We ran WC on tetragonal CaCuS2 [#123] and found that its ΔEf is -1.2 eV atom⁻¹.

We ran DFT-PBEsol on orthorhombic CuAlNBr [#24] and found that its ΔEf is -0.6 eV atom⁻¹.

We ran DFT-r2SCAN on tetragonal LiBiZr2O6 [#123] and found that its ΔEf is -2.6 eV atom⁻¹.

We ran MACE-MPA-0 (machine-learned potential) on orthorhombic K2PdO2 [#71] and found that its ΔEf is -1.1 eV atom⁻¹.

We ran WC on rhombohedral PbHgTe2 [#166] (remark: doubtful: it includes the strain energy of another functional's geometry) and found that its ΔEf is -0.2 eV atom⁻¹.

We ran DFT-PBE on Ge2BiSb3Te8 [Cm] (remark: doubtful: it includes the strain energy of another functional's geometry) and found that its ΔEf is 0.0 eV atom⁻¹.

When orthorhombic TaNbO5 [#31] is calculated with DFT-PBE, the ΔEf is -2.8 eV atom⁻¹.

We ran DFT-PBE on rhombohedral BaTiO3 [#160] and found that its ΔEf is -3.1 eV atom⁻¹. Experimentally, BaTiO3 (P4mm) has a formation enthalpy of -394.8 kcal/mol.

When cubic CsNbSe3 [#221] is calculated with vdW-DF-cx, the ΔEf is -1.0 eV atom⁻¹.

We ran DFT-r2SCAN on MgZn3O4 [I-42m] and found that its ΔEf is -2.0 eV atom⁻¹.

We ran DFT-PBE on filled skutterudite PrFe4P12 and found that its ΔEf is -0.6 eV atom⁻¹.

We ran PBE+D3(BJ) on trigonal WVS3Se [#156] and found that its ΔEf is -0.9 eV atom⁻¹.

When rhombohedral Na2SnWO6 [#148] is calculated with DFT-PBEsol, the ΔEf is -2.0 eV atom⁻¹.

We ran PET-OMat-S (machine-learned potential) on trigonal Ga8NAs4Sb3 [#156] and found that its ΔEf is -0.1 eV atom⁻¹.

When monoclinic AuCr2CoO4 [#12] is calculated with DFT-PBE, the ΔEf is -1.2 eV atom⁻¹.

When CaLaScO4 [I4mm] is calculated with MACE-MPA-0 (machine-learned potential), the ΔEf is -3.4 eV atom⁻¹.

We ran DFT-PBE on PtNiGeSi [P21/m] (remark: doubtful: it includes the strain energy of another functional's geometry) and found that its ΔEf is -0.5 eV atom⁻¹.

When monoclinic RuPt2NiSi4 [#6] is calculated with revTPSS (remark: doubtful: it includes the strain energy of another functional's geometry), the ΔEf is -0.7 eV atom⁻¹.

When KNiAs3O9 [P-6c2] is calculated with PBE+U, the ΔEf is -1.7 eV atom⁻¹.

When trigonal TiMo2CN2 [#164] is calculated with PET-OMat-S (machine-learned potential), the ΔEf is -0.6 eV atom⁻¹.

When cubic TiSi [#225] is calculated with DFT-PBEsol, the ΔEf is -0.5 eV atom⁻¹. When TiSi (orthorhombic, Pnma) is measured, the formation enthalpy is -39.2 kcal/mol, or -0.85 eV/atom.

We ran DFT-PBE on tetragonal HfGeN2 [#123] and found that its ΔEf is -0.5 eV atom⁻¹.

When Pt5PdGe2Si [Amm2] is calculated with DFT-r2SCAN, the ΔEf is -0.5 eV atom⁻¹.

We ran PET-OMat-S (machine-learned potential) on SnGe3Te4 [R3m] and found that its ΔEf is -0.1 eV atom⁻¹.